## In$_2$O$_3$ (amorphous), O atom (bonded to 4 In at 2.11 to 2.36 Å), no defects, quench #3
r2SCAN with semicore states results
remark: such values missed their lab check; a learned potential made the glass
¹⁷O QCC (C_Q): -2.04 MHz

## InGaZnO$_4$ (amorphous), O atom (bonded to 1 In, 1 Ga and 2 Zn; 2.85 Å from the defect) at an O vacancy (charge 0; the missing O was bonded to 2 Ga and 1 Zn; nearest metals Ga at 1.4 Å, Ga at 1.5 Å, Zn at 2.8 Å, In at 2.9 Å and In at 3.4 Å)
DFT (r2SCAN) results
remark: such values missed their lab check; a learned potential made the glass; includes a lasting rearrangement of the glass
¹⁷O QCC (C_Q): -2.54 MHz
electric field gradient asymmetry parameter: 0.40

## amorphous In-Ga-Zn-O (In:Ga:Zn = 1:1:2), O atom (bonded to 2 In and 1 Zn at 2.00 to 2.05 Å), no defects, quench #5
r2SCAN with semicore states results
remark: such values missed their lab check; a learned potential made the glass; the sign means little, as η is near 1
¹⁷O QCC (C_Q): 2.61 MHz

## amorphous In-Ga-Zn-O (In:Ga:Zn = 2:1:1), O atom (bonded to 1 In and 2 Ga; to 1 In, 2 Ga and 1 Zn without the defect; 2.46 Å from the defect) at an O vacancy holding two H (charge +2; as one H on metal and a hydroxyl; the missing O was bonded to 1 In, 1 Ga and 1 Zn; nearest metals Ga at 1.8 Å, Zn at 2.1 Å, In at 2.1 Å, Ga at 3.0 Å and Zn at 3.6 Å)
HSE06 on r2SCAN geometries results
remark: such values missed their lab check; a learned potential made the glass; includes a lasting rearrangement of the glass
¹⁷O QCC (C_Q): 5.02 MHz

## amorphous In-Zn-O with In:Zn = 1:1, O atom (bonded to 4 In; 3.55 Å from the defect) at interstitial H (charge -1; as a hydroxyl; nearest metals Zn at 2.3 Å, In at 2.5 Å, In at 2.6 Å, In at 2.8 Å and In at 2.8 Å)
HSE06 on r2SCAN geometries results
remark: such values missed their lab check; a learned potential made the glass; metals trap two of the electrons, and in HSE06 such forms are almost never as stable as charge +1; includes a lasting rearrangement of the glass
¹⁷O QCC (C_Q): -3.90 MHz

## amorphous In-Ga-Zn-O (In:Ga:Zn = 1:3:6), O atom (bonded to 1 In, 1 Ga and 1 Zn; 3.56 Å from the defect) at interstitial H (charge +1; as a hydroxyl; nearest metals Zn at 2.5 Å, Zn at 2.5 Å, In at 2.7 Å, Ga at 2.9 Å and Zn at 3.0 Å)
LAK on r2SCAN geometries results
remark: such values missed their lab check; a learned potential made the glass; the structure isn't a minimum in HSE06
¹⁷O QCC (C_Q): 5.15 MHz

## amorphous In-Ga-O with In:Ga = 1:1, O atom (bonded to 2 In and 1 Ga at 1.87 to 2.11 Å), no defects, quench #4
HSE06 on r2SCAN geometries results
remark: such values missed their lab check; a learned potential made the glass
¹⁷O QCC (C_Q): 6.69 MHz

## amorphous In-Ga-Zn-O (In:Ga:Zn = 1:4:1), O atom (bonded to 1 In and 2 Ga; 3.47 Å from the defect) at an O vacancy holding two H (charge 0; as two H on metals; the missing O was bonded to 1 In and 2 Ga; nearest metals Ga at 2.1 Å, Ga at 2.4 Å, In at 2.5 Å, Ga at 2.9 Å and Ga at 3.3 Å)
LAK on r2SCAN geometries results
remark: such values missed their lab check; a learned potential made the glass
¹⁷O QCC (C_Q): 3.68 MHz

## amorphous Ga-Zn-O with Ga:Zn = 1:2, O atom (bonded to 4 Zn at 1.93 to 2.27 Å), no defects, quench #1
r2SCAN with semicore states results
remark: such values missed their lab check; a learned potential made the glass
¹⁷O QCC (C_Q): 5.01 MHz

## amorphous In-Ga-Zn-O (In:Ga:Zn = 3:1:2), O atom (bonded to 3 In at 2.04 to 2.13 Å), no defects, quench #6
LAK on r2SCAN geometries results
remark: such values missed their lab check; a learned potential made the glass
¹⁷O QCC (C_Q): 5.64 MHz

## amorphous Ga-Zn-O with Ga:Zn = 2:1, O atom (bonded to 2 Ga and 2 Zn at 1.85 to 2.16 Å), no defects, quench #1
LAK on r2SCAN geometries results
remark: such values missed their lab check; a learned potential made the glass
¹⁷O QCC (C_Q): -3.41 MHz

## amorphous In-Ga-Zn oxide (In:Ga:Zn = 1:1:4), O atom (bonded to 4 Zn; 3.00 Å from the defect) at an O vacancy holding one H (charge -1; as H on metal; the missing O was bonded to 1 Ga and 2 Zn; nearest metals Zn at 1.6 Å, Zn at 1.7 Å, Zn at 2.1 Å, Zn at 2.2 Å and Zn at 3.3 Å)
DFT (r2SCAN) results
remark: such values missed their lab check; a learned potential made the glass; it may ionize in a larger cell; metals trap two of the electrons, and in HSE06 such forms are almost never as stable as charge +1; includes a lasting rearrangement of the glass
¹⁷O QCC (C_Q): -1.84 MHz
electric field gradient asymmetry parameter: 0.47